{"compound": "Ba3DyRhO6", "space_group": "R-3c", "method": "r2SCAN", "remark": "4f levels left out", "energy above the hull (EAH) [meV atom⁻¹]": 0.0, "crystallographic density Dx [g/cm3]": 7.27}
{"compound": "RaNiF4", "space_group": "Cmc21", "method": "r2SCAN+U", "shortest Ni–F distance [Å]": 1.95, "shortest Ra–F distance [Å]": 2.71}
{"compound": "Rh5In4Sn", "space_group": "P4/mmm", "method": "r2SCAN", "lightness in the CIE L*a*b* color space": 74, "CIELAB a*": -2, "colour coordinate b*": 2, "CIELAB chroma": 3}
{"compound": "Zr3AgGa3", "space_group": "C2/m", "method": "r2SCAN", "remark": "metallic, and in good metals electrons carry most of the heat", "bulk-to-shear modulus ratio": 1.82, "longitudinal sound velocity vL [km s⁻¹]": 5.36, "shear sound velocity [km s⁻¹]": 3.02, "average sound velocity [km s⁻¹]": 3.36, "θD [K]": 375, "minimum lattice thermal conductivity κ_min [W/(m·K)]": 0.89}